Calculated properties

Q: What does a fit to the RPA's screening (on r²SCAN's bands) give for Cs2(N3)Cl (I4/mmm)?
A: The inverse screening length μ is 1.25 Å⁻¹.

Q: What does r²SCAN give for Ca3InAs3 (calcium indium arsenide) (#62)?
A: The total magnetic moment per atom is 0.00 μB/atom.

Q: What does HSE06 give for TlPd2S3 (thallium palladium sulfide) (#166)?
A: The calculated E_g is 1.50 eV.

Q: What does r²SCAN give for ThCdGe (thorium cadmium germanide) (#139)?
A: The formation energy from the elements is -0.54 eV/atom.

Q: What does PBE, for the best-conducting or the mean polarisation give for YSb7 (yttrium antimonide) (#221) (wavelength: 532, thickness: 10)?
A: The energy ħω_pl of the lowest plasma resonance (highest-conductivity or mean polarisation) is 15.65 eV.

Task: estimate the r²SCAN+rVV10 result for Li2FeGaTe4 (P-4m2).
Answer: conduction-band effective mass 4.22 mₑ

Q: What does r²SCAN give for Li3Mg2TaO6 (C2/c) (no spin)?
A: The calculated E_g is 4.69 eV.

Q: What does r²SCAN+U give for ZnMnO2 (zinc manganese oxide) (#26)?
A: The mass per unit volume is 5.03 g/cc and the decomposition energy (negative if stable) is 10 meV atom⁻¹.

Task: estimate the r²SCAN+rVV10 result for KBF4 (I-42m) (remark: without LO-TO splitting).
Answer: highest optical phonon frequency at Γ 1044 cm-1

Q: What does r²SCAN+rVV10 give for TlAu3Se2 (P-3m1)?
A: The static relative permittivity is 24.0.

Q: What does PBEsol, at 300 K with vibrations give for LiRh2P (lithium rhodium phosphide) (#225)?
A: The PBEsol volume at 300 K including vibrational effects is 11.64 A^3/atom.

Task: estimate the PBEsol result for Li2Ge (lithium germanide) (#164).
Answer: electron-phonon-coupling-weighted log-average phonon energy 16.0 meV, intrinsic London penetration depth 37 nm, intrinsic coherence length ξ_0 888 nm, superconducting gap anisotropy on the Fermi surface 75 % and electron–phonon coupling constant times mean square phonon energy 230 meV²

Task: estimate the r²SCAN result for Ga4GeS4 (#82).
Answer: electronic dielectric permittivity ε_el (r2SCAN meta-GGA) 7.04

Q: What does r²SCAN+rVV10 give for Rb2AgSbCl6 (#87)?
A: The mass per unit volume is 3.55 g/cc, the decomposition energy (negative if stable) is 6 meV atom⁻¹ and the E_coh per atom is 3.08 eV/atom.

Task: estimate the r²SCAN+rVV10 result for CsK2Ag3As2 (cesium potassium silver arsenide) (#166).
Answer: mass per unit volume 5.05 g/cc, decomposition energy (negative if stable) -22 meV atom⁻¹ and E_coh per atom 2.73 eV/atom

Task: estimate the r²SCAN, from the optical spectrum result for gamma′-Cu3Al.
Answer: free-carrier plasma energy 8.16 eV

Task: estimate the HSE06 result for Cs2Cd2BiSb (cesium cadmium bismuth antimonide) (#25).
Answer: calculated E_g 0.07 eV

Experiment gives BaTiO3 (P4mm) a refractive index of 2.39 (single crystal, wavelength not explicitly stated). Experiment gives BaTiO3 (tetragonal, P4mm) a size of the birefringence of 0.073 (single crystal, 293 K, average of four crystals, optically negative).
Task: estimate the r²SCAN, of the electrons alone, at long wavelengths result for BaTiO3 (barium titanium oxide) (#108).
Answer: optical index n 2.317 and refractive index anisotropy (Δn) 0.099

Q: What does r²SCAN give for Tl2PdCl4 (P4/mmm)?
A: The formation energy from the elements is -1.00 eV/atom.

Q: What does r²SCAN+rVV10 give for Rb2Te7 (rubidium telluride) (#83)?
A: The plasma frequency anisotropy ω_p,mid/ω_p,max along the principal axes is 1.

Task: estimate the r²SCAN result for LiPdH2 (lithium palladium hydride) (#141).
Answer: formation energy from the elements -0.39 eV/atom

Q: What does r²SCAN give for LiMgH3 (R3c)?
A: The ε_∞ is 3.61, the lowest zone-center optical phonon frequency is 204 cm-1, the maximum zone-center phonon frequency with LO-TO splitting is 1433 cm-1 and the average frequency of the IR-active modes is 615 cm-1.

Q: What does PBEsol, for the best-conducting or the mean polarisation give for ZrGeSb (Pnma) (wavelength: 633, thickness: 10)?
A: The energy ħω_pl of the lowest plasma resonance (highest-conductivity or mean polarisation) is 16.94 eV.

Task: estimate the HSE06 result for GaSnSbO6 (#8).
Answer: calculated E_g 3.16 eV